Calculated properties

| Crystal | Space group | Case | Method | Remark | Result |
|---|---|---|---|---|---|
| Mg2SrSb2 | No. 164 | C_Sb defect | r2SCAN+rVV10 with HSE06 band edges | - | trap level Et − Ev (-/0) 0.04 eV; trap depth Ec − Et (-/0) 1.47 eV |
| rhombohedral TiBaO3 | - | F_O defect, Δμ at the growth limit of lowest defect ΔHf | r2SCAN with HSE06 band edges | further charges may be stable | ΔEf(q = +1) with the Fermi energy at the VBM -3.39 eV; ΔEf(q = 0) with the Fermi energy at the VBM 0.13 eV |
| BaSiN2(041) | No. 64 | outermost layer Ba, subsurface N and SiN | r²SCAN | - | lowest empty surface level below the bottom of the conduction band 1.91 eV; mean of the two principal surface stresses (tension positive) 0.2 N/m |
| WS0.5Se1.5 | P63/mmc | random alloy | HSE | - | band gap from the valence band maximum to the conduction band edge at K 1.73 eV |
| NbScMg2O6(11-20) | No. 146 | outermost layer O, subsurface 2 O and, on the other side, outermost layer O, subsurface O and O | r²SCAN | - | γ_avg 1.56 J m-2; energy of occupied surface states above the valence band maximum 0.53 eV; average tensile surface stress (τ11 + τ22)/2 1.0 N/m |
| ordered Hf0.75Ti0.25O2 | No. 121 | O_i defect | r2SCAN with HSE06 band edges | - | 0–0 transition energy for electron capture starting from charge state 0 2.59 eV; relaxation energy E_rel (electron capture, initial charge 0) 2.21 eV |
| ZrSiO4 | I41/amd | F on O's site next to N on O's site | PBE0 | F_O–N_O(+5) may not be converged; the host may rearrange around F_O–N_O(+5); the host may rearrange around N_O(+4) | binding energy Eb (F_O• + N_O•••• ⇌ (F_O–N_O)•••••, > 0 is attractive) -0.74 eV |
| NbCuO3 | No. 12 | N_O defect, Wyckoff position 4i (0.13, 0, 0.44), at the chemical potential limit that most favours the defect | r2SCAN with HSE06 band edges | further charges may be stable | defect formation energy at mid-gap 3.06 eV |
| La2N2Se | C2/c | (001) surface, ending in N over La | r²SCAN | - | mean of the two principal surface stresses (tension positive) 0.5 N/m |
| CuOHF | No. 14 | - | HSE | - | calculated 1L band gap 4.35 eV |
| ZnAg2SiTe4 | No. 82 | V_Ag defect, 2a site at (0, 0, 0) | DD-RSH-CAM | - | trap level Et − Ev (-/0) 0.04 eV; trap depth Ec − Et (-/0) 1.77 eV |
| GaP | - | O_i migration, charge state 0 | RPA+ on r2SCAN's orbitals | - | migration energy for three-dimensional diffusion 2.33 eV |
| Al2CaGe2(10-11) | No. 164 | outermost layer Al, subsurface Ge | r²SCAN | - | mean of the two principal surface stresses (tension positive) 0.5 N/m |
| Ni3La(01-12) | No. 166 | outermost layer 3 Ni, subsurface La | r²SCAN | - | WF 3.35 eV |
| zinc-blende SiC | - | Fe_C defect, Δμ at the growth limit of lowest defect ΔHf | r2SCAN with HSE06 band edges | - | ΔEf(q = +3) with the Fermi energy at the VBM 2.35 eV; ΔEf(q = +1) with the Fermi energy at the VBM 3.82 eV; ΔEf(q = 0) with the Fermi energy at the VBM 5.56 eV; ΔEf(q = -1) with the Fermi energy at the VBM 8.75 eV |
| monoclinic wolframite NbScO4 | - | Nb_i defect | DD-RSH-CAM | further charges may be stable | trap level Et − Ev (0/+) 4.66 eV; trap depth Ec − Et (0/+) 1.65 eV; trap level Et − Ev (-/0) 4.91 eV; trap depth Ec − Et (-/0) 1.40 eV |